Calculated properties

* VMoS₂Se₂ (P3m1): PBE+D3(BJ) total magnetic moment per atom 0.1 μB per atom
* Co₅Pd₃ (Pm), -0.5% biaxial strain in the (100) plane: DFT (PBEsol) total magnetic moment per atom 1.2 μB per atom
* FeNiSbBr (P3m1): DFT (PBE) total magnetic moment per atom 0.5 μB per atom
* Co₃Pt₂Cu₃ (P4̄m2), +2.25% uniaxial strain along [001]: DFT (PBEsol) total magnetic moment per atom 0.7 μB per atom
* Mg₂CuZnO₄ (P4mm), on the lattice of Mg2CdZnO4: AM05 total magnetic moment per atom 0.0 μB per atom
* Ba₃ScMnO₆ (C2/c): PBE+U total magnetic moment per atom 0.4 μB per atom
* HFeO₂ (Pmn2₁): WC total magnetic moment per atom 0.2 μB per atom
* Na2V2O3S3 (R3), on the lattice of Na2Ta2O3S3: DFT (PBE) (remark: doubtful) total magnetic moment per atom 0.2 μB per atom